DFT results

Compound; Case; Theory; Remark; Energy (enthalpy) relative to AbBcBbA BcCaCcB stacking [meV per unit cell]; Distance from the top atomic plane of the lower layer to the bottom atomic plane of the upper layer [angstrom]
parallel bilayer WSi2N4 at the midpoint between the AbBcBbA BcCaCcB and AbBcBbA CaAbAaC stackings; 4 GPa pressure applied perpendicular to the layers, first letter is the lowest site, anion sites in capitals; optB86b-vdW; not checked against measurements; 25.86; 2.792